Simulation summary

Q: What does PBEsol ΔSCF on r²SCAN+rVV10 geometries give for a C atom (in C2H5; bonded to 3 H and C) of reacted InEt3 (split into C4H10In (on O) and C2H5 (on In)) on bare amorphous InGaZnO4 (coverage 0.86 per nm²) (remark: its lab check passed, but had no case like this; one small patch, and a learned potential made the glass; other products may be lower)?
A: The C 1s BE (vs. E_vac of the adsorbate-free surface, one-point calibration to experiment) is 290.73 eV.

Task: estimate the RPBE//rev-vdW-DF2 result for SiCl3F adsorbed on Mo/Si-terminated tetragonal MoSi2(110) (remark: the same calculation in rev-vdW-DF2 missed its lab check).
Answer: binding energy to the surface (negative if bound) -0.39 eV and ΔE_f [HF(g)/SiH₄(g)/HCl(g)/H₂(g) reference] -3.60 eV

Task: estimate the ωB97M-V//ωB97X-D3(BJ) result for the gas-phase formation of AlH(CH₃)₂ and SiH₃SiH₂Cl from Al(CH₃)₂Cl and Si₂H₆ via ligand exchange.
Answer: Eckart tunneling correction factor for the highest transition state at 100 °C 1, Eckart tunneling correction factor for the highest transition state at 200 °C 1, Eckart tunneling correction factor for the highest transition state at 300 °C 1 and Eckart tunneling correction factor for the highest transition state at 400 °C 1

Task: estimate the PBEsol on r²SCAN geometries result for the intrinsic stacking fault on (111) in Ag [Fm-3m].
Answer: fault energy per unit area 25.1 mJ/m²

Task: estimate the transition-state theory on r²SCAN+rVV10 result for the reaction Zr-O + H2O → Zr-OH + H-O of one molecule with one Zr-O bond in vitreous ZrSiO₄ (representative scissile bond of 2.12 Å, attacked Zr center 7-fold coordinated by O, departing O 3-fold by Zr, angled 109° and 132° from that bond) (remark: not checked against measurements; a learned potential made the glass; other bonds change too; the search is unsure in glasses with a metal; rough, as the saddle's unstable mode wasn't resolved; the attacked bond doesn't fully break; includes a lasting rearrangement of the glass; no tunnelling or back reaction).
Answer: base-10 logarithm of the per-bond reaction rate in s⁻¹ under equilibrium with the gas phase (p = 1 bar, T = 400 °C) -4.7 and base-10 logarithm of the per-bond reaction rate in s⁻¹ under equilibrium with the gas phase (p = 1 bar, T = 900 °C) -0.3

Task: estimate the harmonic transition-state theory on rev-vdW-DF2 result for the dissociation of SiHOCH(CH₂N(CH₃)₂)(CH₃)* into SiOCH(CH₂N(CH₃)₂)(CH₃)* and H* on Ni/Si-terminated NiSi(111) (remark: this method missed its lab check on barriers; the surface itself rearranges; the saddle has no imaginary mode on a rigid slab).
Answer: base-10 logarithm of the forward reaction rate constant in s⁻¹ at 200 °C 10.8, base-10 logarithm of the forward reaction rate constant in s⁻¹ at 300 °C 11.1 and base-10 logarithm of the forward reaction rate constant in s⁻¹ at 400 °C 11.4

Q: What does r²SCAN + SOC + Boltzmann transport with a constant mean free path give for LuGe2 [Cmcm] (r2SCAN structure, axes c < a < b) (remark: not checked against measurements)?
A: The transverse ordinary magnetoresistance Δρ/ρ_0 (three-axis mean, B × mean free path = 100 T·nm) is 1.9 %, the transverse ordinary magnetoresistance Δρ/ρ_0 (three-axis mean, B × mean free path = 1000 T·nm) is 47 %, the longitudinal orbital MR ratio [ρ(B) − ρ(0)]/ρ(0) at Bℓ = 100 T nm, three-axis mean is 0.87 % and the longitudinal orbital MR ratio [ρ(B) − ρ(0)]/ρ(0) at Bℓ = 1000 T nm, three-axis mean is 19 %.

Task: estimate the r²SCAN-D4//ωB97X-D3(BJ) result for the gas-phase dissociative electron attachment e⁻ + Mo(MeCp)(CO)(NO) → Mo(MeCp)(CO) + NO⁻ (remark: not checked against measurements; a ground state's spin is unsure).
Answer: thermochemical threshold at 0 K 3.45 eV

Task: estimate the ωB97M-V//PBE0-D3(BJ) result for the gas-phase reaction Zr(NMe2)(OMe)3 → ZrH(OMe)3 + MeN=CH2 (remark: not checked against measurements; the saddle lies below the separated products).
Answer: ΔH^‡(298 K), single step 167.9 kJ/mol, ΔG^‡ for one step at 298 K, 1 bar 173 kJ/mol, ΔG^‡ for one step at 500 K, 1 bar 175 kJ/mol and ΔG^‡ for one step at 700 K, 1 bar 177 kJ/mol

Task: estimate the r²SCAN on r²SCAN+rVV10 geometries result for a Cl atom (in Cl5Si2; bonded to Si; Cl-Si 2.09 Å) of reacted Si2Cl6 (split into Cl5Si2 (on Si) and Cl (on Si)) on clean (100) surface of silicon with p(2×2) ordering of buckled dimers (coverage 0.85 × 10¹⁴ cm⁻²) (remark: other products may be lower).
Answer: net Bader charge of the chlorine atom in the ground state -0.73 e, net Bader charge of the core-ionized chlorine atom, core-hole charge included -0.04 e and gain in QTAIM electron population of the adsorbate due to the core hole (exaggerates the charge transfer) 0.26

Q: What does ωB97M-V/SMD//B3LYP-D4 give for the aqueous cleavage of the Si-Cl bond of Si(OH)3-Cl by OH⁻ (3 further explicit waters, etchant at 1 mol/L, direct path with no adduct) (remark: this method missed its lab check)?
A: The gas-phase electronic contribution to the activation free energy at 25 °C is 50.1 kJ/mol, the continuum solvation component of the Gibbs free energy barrier at 25 °C is -4.8 kJ/mol, the ZPE contribution to ΔG‡ at 25 °C is -5.3 kJ/mol, the thermal enthalpy term in the activation free energy at 25 °C is 2.5 kJ/mol and the -TΔS term in the Gibbs free energy barrier at 25 °C is -6.3 kJ/mol.

Q: What does rev-vdW-DF2 give for adsorbed AlCl₂ on Ru(0001) (remark: some starts fell apart, so it may be short-lived)?
A: The adsorbate net charge from Bader charge analysis is 0.49 e, the ΔΦ upon adsorption (1 adsorbate per 1.02 nm²) is 0.42 eV and the ω_max of the adsorbate (harmonic) is 527 cm⁻¹.

Q: What does r²SCAN + Kubo-Greenwood on PBEsol geometries give for a random distribution of interstitial oxygen in Ni₂Al₃ [P3̄m1, trigonal] (c = 3.0/100 per lattice site, initialized at the position found in a DFT site search, static ions, averaged over current directions) (remark: not checked against measurements; the interstitials may not be on their most stable site; another site could change it twofold or more; many interstitials left their starting site)?
A: The residual (zero-temperature) resistivity is 49.4 uOhm cm and the specific residual resistivity of the defects ρ_0/c is 16 μΩ cm per % of sites.

Q: What does vdW-DF2 give for pyridine adsorbed on bare Cu(100) (coverage 0.99 per nm², intact)?
A: The closest bonding distance of adsorbate N to surface Cu is 2.15 Å.

Task: estimate the ωB97M-V//ωB97X-D3(BJ) result for gaseous Mo(CO)(CNMe) (name: carbonyl(methyl isocyanide)molybdenum) (remark: a ground state's spin is unsure; spin-contaminated).
Answer: energy of the relaxed anion relative to the anion at the neutral geometry -0.26 eV

Task: estimate the ωB97M-V//PBE0-D3(BJ) result for the gas-phase reaction SbH2(OEt) → SbH + EtOH (remark: not checked against measurements).
Answer: enthalpy of reaction at 298 K 95.5 kJ/mol, Gibbs free energy of reaction at 298 K and 1 bar 52 kJ/mol, Gibbs free energy of reaction at 500 K and 1 bar 22 kJ/mol and Gibbs free energy of reaction at 700 K and 1 bar -8 kJ/mol

Q: What does LAK give for B20 cobalt monosilicide (remark: not checked against measurements)?
A: The A_FS (sum of spin-up and spin-down) is 2.36 Å⁻², the Fermi velocity averaged over the Fermi surface is 1.72 ×10⁵ m/s and the electronic density of states at the Fermi energy, N(E_F) is 0.129 states/(eV atom).

Q: What does LAK on r²SCAN geometries give for an O atom (bonded to 3 In and 1 Zn; 3.17 Å from the defect) at interstitial H (charge +1; as a hydroxyl; nearest metals Zn at 2.4 Å, In at 2.5 Å, Zn at 2.6 Å, In at 2.6 Å and In at 2.7 Å) in a-In-Zn-O (cation ratio In:Zn = 1:1) (remark: such values missed their lab check; a learned potential made the glass)?
A: The ¹⁷O quadrupole coupling C_Q (eQV_zz/h) is -2.10 MHz.

Task: estimate the optB88-vdW//rev-vdW-DF2 result for the elementary step HCOOH* → HCOO* + H* over Mo(110) in the presence of 1.7 adsorbed PhEt molecules per nm² (1.75 nm² cell, PhEt: ethylbenzene) (remark: the same calculation in rev-vdW-DF2 missed its lab check on clean surfaces' barriers; the search may have missed a lower arrangement of the layer).
Answer: activation energy from the adsorbed reactant 0.66 eV and E_TS − E(separately adsorbed products) 1.85 eV

Task: estimate the LDA result for HfO₂:(La,W) in the polar Pca2₁ phase, on 6.25% and 3.12% of cation sites respectively (fully relaxed, one Hf₂₉La₂WO₆₄ SQS, lowest unconstrained polarization switching pathway found for 32 f.u.) (remark: not checked against measurements).
Answer: polarisation switching barrier 36.4 meV per formula unit

Q: What does RPBE give for an isolated Mo adatom on W(110) with 0.25 ML of Mo substituted into the surface layer (remark: not checked against measurements; the added element's arrangement is assumed)?
A: The adatom migration barrier for hopping in the most favourable direction is 0.767 eV.

Task: estimate the r²SCAN+rVV10 result for the reaction Si-O + HCl → Si-Cl + H-O of one molecule with one Si-O bond in carbon-doped oxide (SiCOH) with one CH3 for every three Si (amorphous Si₃₀C₁₀O₅₅H₃₀ model) (product state for one 1.62 Å Si–O bond chosen for a low-energy transition state, attacked Si bonded to 4 O, leaving O bonded to 2 Si with a bond angle of 122°) (remark: the glass is a bond-switching model).
Answer: QTAIM charge of the attacked Si center 3.18 e, net Bader charge on the departing O -1.45 e, Bader charge on the Cl atom of the molecule -0.75 e and AIM charge on the hydrogen atom being transferred 0.64 e

Task: estimate the PBE0-D3(BJ) on r²SCAN+rVV10 geometries result for one triplet O2 molecule in low-k organosilicate glass (SiCOH) with a 2:3 CH3:Si ratio (Si₂₇C₁₈O₄₅H₅₄ supercell) (at the limiting aperture of a single model cell, centered 1.75 Å from the closest atom of the undeformed glass, with a nearest contact of 2.57 Å from diffusant O to network H) (remark: not checked against measurements; the glass is a bond-switching model; the search can miss sites where the gas takes an electron or reacts; what the saddle joins is unconfirmed; the top is approximate, as no saddle converged).
Answer: E_a for permeation (highest transition state on the easiest route through the glass vs. the free gas) 0.01 eV and activation energy for diffusion, from the most stable site to the top of the easiest path through the glass 0.23 eV

Q: What does RPBE-D3//r²SCAN+rVV10 give for BuNH2 adsorbed on dried amorphous SiO2, with strained, exposed Si and 1.4 free OH per nm² (molecularly adsorbed at 0.69 per nm²) (remark: the same calculation in r2SCAN+rVV10 missed its lab check; one small patch, and a learned potential made the glass; the surface is metastable, as it has a lower form)?
A: The ΔE_ads (negative means binding) is -1.94 eV.